Calculated properties

Within r2SCAN meta-GGA, the (131) facet of dicobalt arsenide (space group Amm2) (CoAs-terminated, with 3 Co beneath) is found to have a work function φ of 4.61 eV.
Within r2SCAN meta-GGA, the (110) facet of hafnium zirconium silicide (HfZr₂Si₂) (space group P4/mbm) (Zr-terminated, with 2 Hf beneath) is found to have a work function φ of 3.91 eV.
Within r2SCAN meta-GGA, the (310) facet of intermetallic Sc₃MgIn₂ (space group C2/m) (Sc₃MgIn₂-terminated, with Sc₃MgIn₂ beneath) is found to have a work function φ of 3.85 eV.
Within r2SCAN meta-GGA, the (111) facet of manganese cobalt boride (Mn₃Co₂₀B₆) (space group Fm3̄m) (Co-terminated, with MnCo₆ beneath) is found to have a work function φ of 4.66 eV.
Within r2SCAN meta-GGA, the (101̄7) facet of calcium bismuth oxide (CaBiO₃) (space group R3) (Bi-terminated, with O beneath) is found to have a work function φ of 4.51 eV.
The (101) facet of calcium iridium carbide (Ca₃Ir₂C) (space group C2/c) (Ca-terminated, with Ir beneath) was studied in r2SCAN meta-GGA, where its work function φ equals 3.01 eV.
The (100) facet of platinum boride (Pt₄B₃) (space group C2/c) (B-terminated, with Pt beneath) was studied in r2SCAN meta-GGA, where its work function φ equals 5.35 eV.
Within r²SCAN+rVV10, the (110) facet of Hg₂GeSiAs₄ (space group I4̄) (terminated by half a plane of As, with As and HgSi beneath) is found to have a work function φ of 4.99 eV.
Within r2SCAN meta-GGA, the (100) facet of nickel platinum silicide (NiPtSi₂) (space group P2₁/m) (Si-terminated, with 2 Ni beneath) is found to have a work function φ of 4.89 eV.
Within r2SCAN meta-GGA, the (0001) facet of scandium zirconium tin carbide (Sc₃ZrSn₂C₂) (space group P3m1) (Sn-terminated, with Sc, C and Zr beneath) is found to have a work function φ of 4.88 eV.
The (101̄0) facet of NiAs-type nickel antimonide (Sb-terminated, with 2 Ni beneath) was studied in r2SCAN meta-GGA, where its work function φ equals 4.68 eV.
The (011) facet of intermetallic Y₆Co₂Zn (space group Immm) (Zn-terminated, with Y beneath) was studied in r2SCAN meta-GGA, where its work function φ equals 3.10 eV.
The (101̄0) facet of Laves phase Mg₂Cu₃Si (Mg₂Cu-terminated, with 2 Cu beneath) was studied in r2SCAN meta-GGA, where its work function φ equals 4.00 eV.
The (100) facet of intermetallic LaCoAl₄ (space group Pmma) (terminated by half a plane of Al, with Al and Al beneath) was studied in r2SCAN meta-GGA, where its work function φ equals 4.36 eV.
Within r2SCAN meta-GGA, the (111) facet of D03 triiron silicide (terminated by half a plane of Fe, with Fe and Fe beneath) is found to have a work function φ of 4.11 eV.
Within r2SCAN meta-GGA, the (001) facet of intermetallic UAu₂Al (space group Pnma) (terminated by 2 Au, with UAl beneath) is found to have a work function φ of 3.69 eV.